Calculated properties

At the r²SCAN+rVV10 level, Nd:HfO₂ in the non-polar Pbcn phase, with Nd on 6.25% of cation sites and compensating V_O on 1.56% of O sites (cell and ions relaxed to zero stress, single Hf₃₀Nd₂O₆₃ SQS cell) shows a volume per cation site of 36.54 Å³.
At the r²SCAN+rVV10 on rescaled rev-vdW-DF2 geometries level, subsurface interstitial O under the Al/Ni-terminated NiAl(110) surface (the most weakly bound atom of an adsorbed layer of 10.0 O atoms/nm² (7 per cell), with the others left on the surface, most stable site 2.15 to 4.3 Å deep) (remark: the same calculation in rev-vdW-DF2 missed its lab check on pure metals) shows an energy relative to O on the surface of 1.90 eV.
At the HSE06-D3(BJ)//r²SCAN+rVV10 level, the reaction Al(CH3)* + F* + Al(CH3)3(g) → Al(CH3)2* + AlF(CH3)2(g) at a top Al atom (originally bonded to 3 F and 3 O) on fluorinated α-Al₂O₃(0001), θ(F) = 10.2 nm⁻² (on a reconstructed surface, cell area 1.37 nm²) (remark: not checked against measurements; a state may be metastable; the starting site has a lower form; the surface has many rebuilt forms, and lower ones may exist) shows a reaction energy of the ligand's uptake of 1.02 eV.
At the r2SCAN level, a carbon–carbon defect pair (Cᵢ–Cᵢ) in cubic diamond (C) (charge +1, C2h symmetry, local vibrational mode: the 5th highest of 5 found about its light atoms) (remark: the defect has a further local mode, which wasn't calculated) shows a harmonic wavenumber of 1407 cm-1 and a harmonic wavenumber (¹³C in place of ¹²C at both of the defect's C) of 1395 cm-1.
According to HSE06, Al on Si's site next to Al on Si's site in diamond cubic Si in Fd-3m (in its lowest form at each charge) (remark: the pair may not be bound) has an isotropic principal value of the elastic dipole (positive if it expands the crystal) (charge -2, Fermi level at the valence band top) of 6.6 eV.
At the PBEsol level, Ti at the Σ5 (210)[001] symmetric tilt grain boundary in bcc Mo (one solute atom per 0.89 nm²) (remark: the same calculation in r2SCAN missed its lab check) shows a segregation energy from a substitutional site in bulk Mo (negative if bound) (most stable site) of 0.06 eV.
At the ωB97M-V/SMD//B3LYP-D4 level, the aqueous cleavage of the Si-C bond of Si(CH2SiH3)2(OH)-CH2SiH3 (a cluster model of SiC or SiCO) by HF (3 further explicit waters, etchant at 1 mol/L, dissociative path) (remark: this method missed its lab check) shows a gas-phase electronic part of the Gibbs energy barrier at 25 °C of 95.8 kJ/mol, a continuum solvation part of the Gibbs energy barrier at 25 °C of 1.0 kJ/mol, a zero-point part of the Gibbs energy barrier at 25 °C of 0.3 kJ/mol, a thermal enthalpy part of the Gibbs energy barrier at 25 °C of 0.4 kJ/mol and an entropic (-TΔS) part of the Gibbs energy barrier at 25 °C of 51.7 kJ/mol.
At the PBEsol + Boltzmann transport level, an A15 Mo₃Si(100) slab terminated by Mo and Si, with one adsorbed fluorine atom per surface supercell (95 Å² surface supercell) (remark: the same calculation in r2SCAN missed its lab check on pure metals) shows a diffuseness 1 - p of electron scattering (share of drift momentum lost, 0 if specular) of 0.342, an added resistivity times thickness per surface of a thick film (averaged over current directions) of 6.78 μΩ cm nm, an added resistivity times thickness per surface of a thick film (current along the less resistive of two perpendicular surface axes) of 6.71 μΩ cm nm, an added resistivity times thickness per surface of a thick film (current along the more resistive of two perpendicular surface axes) of 6.85 μΩ cm nm, a diffuse-scattering cross-section per defect of 21.2 Å² and a rise in resistivity times thickness over the clean surface's, scaled to one defect per nm² of 4.21 μΩ cm nm.
According to r2SCAN, an O atom (bonded to 2 In and 1 Zn; to 3 In without the defect; 3.43 Å from the defect) at an O vacancy holding two H (charge 0; as two H on metals; the missing O was bonded to 1 In, 1 Ga and 1 Zn; nearest metals Ga at 1.8 Å, Zn at 2.2 Å, In at 2.3 Å, Zn at 2.8 Å and Ga at 3.6 Å) in InGaZnO₄ in the amorphous phase (remark: not checked against measurements; a learned potential made the glass; includes a lasting rearrangement of the glass; with the core hole its sign may differ) has an initial-state O 1s binding-energy shift (relative to its element's mean in the defect-free film) of -0.13 eV and an initial-state O 1s binding-energy shift (relative to the same atom without the defect) of -0.10 eV.
According to binary-encounter-Bethe (BEB) theory on Hartree-Fock orbitals with an ωB97M-V threshold, gaseous Cu(allyl) (name: (allyl)copper) (remark: not checked against measurements; Hartree-Fock's electronic state may differ from DFT's) has a peak total electron-impact ionization cross section of 10.6 Å² and an electron energy at the peak of the ionization cross section of 84 eV.
According to r²SCAN+rVV10, an inhibitor layer of aniline (bound by aniline + OH* → C6H6N* + H2O) on amorphous Ta2O5 with 4.7 OH per nm² (1.27 nm² cell) (remark: this method missed its lab check on layers' densities and losses; one patch of a glass that a learned potential made; the full layer is unfavourable at 200 °C and 100 Pa; the slab has a lower form) has a saturation coverage (until sites run out or further molecules gain over 0.5 eV less than the first) of 3.9 molecules per nm².
At the r²SCAN on r²SCAN+rVV10 geometries level, a surface N atom (bonded to 2 H and Si, and to Al of the adsorbate; donating an H bond to N; level with the adsorbate-free surface's top heavy atom; one of 2 alike) beside the adsorbed product of the step N-AlMe2* + NH3 → N-AlMe(NH2)* + CH4 (earlier: AlMe3 monomer binds at N-H and loses Me as CH4) on β-Si₃N₄(0001) surface with 6.0 NH₂ and 6.0 NH groups per nm² (adsorbed at an areal density of 0.67/nm²) (remark: the product may have lower forms) shows a Bader charge of N (ground state) of -1.67 e, a Bader charge of N (with the core hole, counting its charge) of -1.46 e and a range of the initial-state N 1s shifts over the like atoms (highest less lowest) of 0.19 eV.